Calculated properties

With Tersoff (force field), we obtain for monoclinic Ge₇Si₅ (Cm, No. 8) a wavenumber of the lowest-lying optical phonon at the Brillouin zone centre (negative if imaginary) of 104.4 cm-1.
Calculations on trigonal In₆NAs₅ (P3m1, No. 156) with r²SCAN yield a density ρ of 5.681 g cm⁻³, an average nearest-neighbor distance of 2.522 Å, a unit-cell parameter a of 4.200 Å, a c-axis lattice parameter of 20.61 Å and a mean N-site bond distance (CN = 4) of 2.398 Å.
With GGA-PBEsol, we obtain for tetragonal elemental tin (P4/nmm, No. 129) (+1% uniaxial strain along [001]) a unit-cell parameter a of 4.094 Å, a c-axis lattice parameter of 3.135 Å, a density ρ of 7.505 g cm⁻³, an average nearest-neighbor distance of 3.129 Å, a smallest first-neighbour distance of tin of 3.129 Å and a longest Sn bond length in the first coordination shell of 3.135 Å. As measured, unstrained Sn (white tin (β, body-centred tetragonal), I41/amd) has a density of 7.3 g/cm³.
With PET-OMat-S (machine-learned potential), we obtain for monoclinic LaScTa₂S₈ (Cm, No. 8) a cell volume per atom of 24.7 Å^3/atom.
Calculations on tetragonal Gd₂AuSn₄ (P-4m2, No. 115) with SevenNet-0 (machine-learned potential) yield a c11 of 68.22 GPa, a c12 of 74.18 GPa, a c13 of 49.84 GPa, a c33 of 65.56 GPa and a c44 of -2.89 GPa.
Calculations on tetragonal ordered CoGe₀.₄Si₀.₆ (P4/mmm, No. 123) (at 8 GPa) with GGA-PBE yield a total magnetic moment per atom of 0.29 μ_B/atom.
With DFT-LDA, we obtain for beta-iron monoselenide (P4/nmm, No. 129) (remark: not the ground state; doubtful) an E_form of -0.40 eV per atom. Measurements on it find a formation enthalpy of -75.3 kJ/mol (298 K).
Calculations on monoclinic GaAl₂Sb₃ (Cm, No. 8) (Imm2 order) with DFT-LDA yield a computed band gap of 0.63 eV.
With GGA-PBE, we obtain for rhombohedral Al₄NAs₃ (R3m, No. 160) (on the lattice of Ga4NAs3) an average nearest-neighbor distance of 2.282 Å and a mean radius of the first coordination shell around the aluminum site of 2.370 Å.
With PBE+D3(BJ), we obtain for trigonal WSSe (P-3m1, No. 164) (+1.2% biaxial strain in the (0001) plane) a cell volume per atom of 19.0 Å^3/atom.
Calculations on orthorhombic TiMo₃N₂ (Imm2, No. 44) (-1% biaxial strain in the (001) plane) with GGA-PBE yield a unit-cell parameter a of 4.203 Å, a length of lattice vector b of 4.220 Å, a c-axis lattice parameter of 8.044 Å, a density ρ of 8.467 g cm⁻³, an average nearest-neighbor distance of 2.096 Å and a smallest first-neighbour distance of molybdenum of 2.102 Å.
Calculations on orthorhombic ordered Ge₀.₅Si₀.₅O₂ (Cmmm, No. 65) (-2% biaxial strain in the (100) plane) with HSE06@PBE yield a computed band gap of 5.64 eV.